Within OFR2, a neutral silicon monovacancy (site 1 of 3) in ordered Si0.5Ge0.5 (space group No. 5) (30-atom cell) is found to have a theoretical gap between filled and empty levels of 0.000 eV.
Sn3Ge7Si6 (space group Cm) was studied in AM05, where its theoretical gap between filled and empty levels equals 0.000 eV.
Within LDA, a phosphorus dopant on a sulfur site (site 4 of 4) in Sn3ZrS8 (space group No. 164) (1 in 24) is found to have a theoretical gap between filled and empty levels of 0.077 eV.
A gold dopant on an indium site in wurtzite indium(III) arsenide (space group No. 186) (1 in 18) was studied in optB88-vdW, where its theoretical gap between filled and empty levels equals 0.000 eV.
Within PBEsol, a germanium dopant on a mercury site in SnHgCu2Te4 (space group No. 121) (1 in 4) is found to have a theoretical gap between filled and empty levels of 0.000 eV.
A neutral oxygen monovacancy (site 8 of 8) in Sn3HfO8 (space group No. 8) (36-atom cell) was studied in WC, where its theoretical gap between filled and empty levels equals 0.976 eV.
Within vdW-DF-cx, Sb2AsS2 (space group No. 12) is found to have a theoretical gap between filled and empty levels of 0.109 eV.
A neutral indium monovacancy (site 2 of 3) in ordered In0.75Ga0.25As (space group No. 156) (32-atom cell) was studied in PBEsol+D3, where its theoretical gap between filled and empty levels equals 0.000 eV.
A neutral fluorine monovacancy in RhNiF6 (space group No. 149) (24-atom cell) was studied in LDA+U, where its theoretical gap between filled and empty levels equals 0.000 eV.
A tin dopant on an aluminum site (site 1 of 4) in Al2GaAsSb2 (space group No. 156) (1 in 16) was studied in HSE06, where its theoretical gap between filled and empty levels equals 0.000 eV.
Within HSE06, a neutral bromine monovacancy in PdTl2Br4 (space group No. 123) (28-atom cell) is found to have a theoretical gap between filled and empty levels of 1.554 eV, a net spin moment of the cell of 1 μB and a largest spin moment on one atom of 0.677 μB.
Zn3Ti2Hf (space group No. 123) was studied in HSE06, where its theoretical gap between filled and empty levels equals 0.000 eV.
As substituting for Sn in L12 Pd3Sn (space group Pm-3m) (1 in 8) was studied in HSE06, where its theoretical gap between filled and empty levels equals 0.000 eV.
Within optB88-vdW, a manganese dopant on a germanium site in chalcopyrite zinc germanium diarsenide (1 in 8) is found to have a theoretical gap between filled and empty levels of 0.000 eV.
Within HSE06, a nanosheet of zirconium tritelluride is found to have a theoretical gap between filled and empty levels of 0.000 eV.
A neutral cadmium monovacancy in cadmium(II) oxide (space group No. 87) (24-atom cell) was studied in DD-PBE0, where its theoretical gap between filled and empty levels equals 0.760 eV, its net spin moment of the cell equals 2 μB and its largest spin moment on one atom equals 0.701 μB.
A nitrogen dopant on an oxygen site (6-fold site) in NpNa4O5 (space group No. 87) (1 in 15) was studied in HSE06, where its theoretical gap between filled and empty levels equals 0.179 eV, its net spin moment of the cell equals 2 μB and its largest spin moment on one atom equals 0.983 μB.
Within HSE06, a neutral gallium monovacancy in GaNiTa (space group No. 216) (24-atom cell) (remark: doubtful: the moment doesn't fit the electron count, so bands are partly filled on this k-mesh) is found to have a theoretical gap between filled and empty levels of 0.000 eV, a net spin moment of the cell of 1.25 μB and a largest spin moment on one atom of 0.213 μB.
Within PBEsol, neutral silicon on the ruthenium site in RuTaLiSi (space group No. 216) (32-atom cell) is found to have a theoretical gap between filled and empty levels of 0.000 eV.
Within SOGGA, an indium dopant on an aluminum site in AlTi4N3 (space group No. 194) (12.5% In) is found to have a theoretical gap between filled and empty levels of 0.000 eV.
A germanium dopant on an arsenic site in CuCaAs (space group No. 194) (1 in 8) was studied in r2SCAN+D3(BJ)-ATM, where its theoretical gap between filled and empty levels equals 0.000 eV.
A neutral germanium monovacancy (next to 2 Ge, 1 Si and 1 Sn) in ordered Sn0.25Ge0.1875Si0.5625 (space group No. 6) (32-atom cell) was studied in optB86b-vdW, where its theoretical gap between filled and empty levels equals 0.000 eV.
A germanium dopant on a carbon site in copper(I) dicyanamide (space group No. 63) (1 in 12) was studied in MS0, where its theoretical gap between filled and empty levels equals 0.975 eV.
Within HSE06, a fluorine dopant on an oxygen site (site 5 of 5) in U3H2O10 (space group No. 2) (1 in 20) is found to have a theoretical gap between filled and empty levels of 2.370 eV, a net spin moment of the cell of 1 μB and a largest spin moment on one atom of 1.059 μB.